Calculated properties

Within r²SCAN, an O atom (bonded to 3 Ga; to 3 Ga and 1 Zn without the defect; 2.61 Å from the defect) at an O vacancy holding two H (charge +2; as one H on metal and a hydroxyl; the missing O was bonded to 3 Ga; nearest metals Ga at 1.6 Å, Ga at 2.6 Å, Ga at 3.0 Å, Ga at 3.3 Å and Ga at 3.3 Å) in amorphous Ga-Zn oxide (Ga:Zn = 5:1) (remark: such values missed their lab check; a learned potential made the glass) is found to have a ¹⁷O QCC (C_Q) of 5.80 MHz and an asymmetry parameter η of the electric field gradient tensor of 0.29. Within HSE06 on r2SCAN geometries, an O atom (bonded to 1 In and 3 Zn at 1.92 to 2.13 Å) in amorphous InGaZnO_x (In/Ga/Zn molar ratio 1/3/6) (defect-free, melt-quenched sample 5) (remark: such values missed their lab check; a learned potential made the glass) is found to have a ¹⁷O QCC (C_Q) of -1.96 MHz. An O atom (bonded to 2 In and 2 Ga; 3.28 Å from the defect) at interstitial H (charge +1; as a hydroxyl; nearest metals In at 2.6 Å, In at 2.6 Å, In at 2.8 Å, Ga at 2.8 Å and Ga at 3.0 Å) in amorphous In-Ga-O with In:Ga = 2:1 was studied in r²SCAN (remark: such values missed their lab check; a learned potential made the glass), where its ¹⁷O QCC (C_Q) equals 1.58 MHz and its asymmetry parameter η of the electric field gradient tensor equals 0.06. Within LAK on r2SCAN geometries, an O atom (bonded to 2 Ga and 2 Zn; 2.37 Å from the defect) at interstitial H (charge -1; as H on metal; nearest metals Zn at 1.6 Å, Ga at 1.8 Å, In at 2.8 Å, In at 3.1 Å and In at 3.3 Å) in amorphous InGaZnO_x (In/Ga/Zn molar ratio 2/1/2) (remark: such values missed their lab check; a learned potential made the glass; usually not the lowest form at this charge; the sign means little, as η is near 1) is found to have a ¹⁷O QCC (C_Q) of -3.08 MHz. Within r²SCAN, an O atom (bonded to 2 In and 1 Ga at 1.94 to 2.09 Å) in amorphous InGaZnO_x (In/Ga/Zn molar ratio 3/1/1) (defect-free, melt-quenched sample 8) (remark: such values missed their lab check; a learned potential made the glass) is found to have a ¹⁷O QCC (C_Q) of 3.78 MHz and an asymmetry parameter η of the electric field gradient tensor of 0.54. Within HSE06 on r2SCAN geometries, an O atom (bonded to 2 Ga and 1 Zn; 3.98 Å from the defect) at interstitial H (charge -1; as a hydroxyl; nearest metals Ga at 2.4 Å, Zn at 2.5 Å, Zn at 3.1 Å, Ga at 3.1 Å and Zn at 3.2 Å) in amorphous Ga-Zn-O with Ga:Zn = 2:1 (remark: such values missed their lab check; a learned potential made the glass; it may ionize in a larger cell; metals trap two of the electrons) is found to have a ¹⁷O QCC (C_Q) of 5.26 MHz. An O atom (bonded to 3 In at 2.09 to 2.21 Å) in In2O3 in the amorphous state (defect-free, melt-quenched sample 5) was studied in r²SCAN (remark: such values missed their lab check; a learned potential made the glass), where its ¹⁷O QCC (C_Q) equals 3.51 MHz and its asymmetry parameter η of the electric field gradient tensor equals 0.83. An O atom (bonded to 1 In, 1 Ga and 2 Zn at 1.82 to 2.36 Å) in amorphous In-Ga-Zn oxide (In:Ga:Zn = 3:2:1) (defect-free, quenched sample 8) was studied in HSE06 on r2SCAN geometries (remark: such values missed their lab check; a learned potential made the glass), where its ¹⁷O QCC (C_Q) equals -3.03 MHz. Within LAK on r2SCAN geometries, an O atom (bonded to 4 Zn; 3.08 Å from the defect) at interstitial H (charge +1; as a hydroxyl; nearest metals Zn at 2.2 Å, Zn at 2.3 Å, Zn at 2.5 Å, Zn at 2.8 Å and Zn at 2.9 Å) in amorphous In-Zn-O with In:Zn = 1:5 (remark: such values missed their lab check; a learned potential made the glass) is found to have a ¹⁷O QCC (C_Q) of 1.25 MHz. An O atom (bonded to 4 In at 2.13 to 2.40 Å) in amorphous In-Zn-O with In:Zn = 1:1 (defect-free, melt-quenched sample 6) was studied in r²SCAN (remark: such values missed their lab check; a learned potential made the glass), where its ¹⁷O QCC (C_Q) equals 2.31 MHz and its asymmetry parameter η of the electric field gradient tensor equals 0.79. An O atom (neighbours Zn at 2.05 Å (which has 5 O), In at 2.14 Å (5 O), In at 2.17 Å (6 O), In at 2.17 Å (5 O); 3.39 Å from the defect) at an O vacancy (charge +2; the missing O was bonded to 3 In and 1 Zn; nearest metals Zn at 1.3 Å, In at 2.3 Å, In at 2.4 Å, In at 2.9 Å and Zn at 3.2 Å) in amorphous In-Zn-O with In:Zn = 5:1 was studied in HSE06 on r2SCAN geometries (remark: such values missed their lab check; a learned potential made the glass; includes a lasting rearrangement of the glass), where its ¹⁷O QCC (C_Q) equals 2.81 MHz and its asymmetry parameter η of the electric field gradient tensor equals 0.63. Within HSE06 on r2SCAN geometries, an O atom (bonded to 3 In and 1 Zn; 2.85 Å from the defect) at an O vacancy holding one H (charge -1; as H on metal; the missing O was bonded to 4 In; nearest metals In at 1.9 Å, In at 1.9 Å, In at 2.2 Å, In at 2.7 Å and In at 3.9 Å) in amorphous InGaZnO_x (In/Ga/Zn molar ratio 4/1/1) (remark: such values missed their lab check; a learned potential made the glass; it may ionize in a larger cell; metals trap two of the electrons, and in HSE06 such forms are almost never as stable as charge +1) is found to have a ¹⁷O QCC (C_Q) of 2.80 MHz.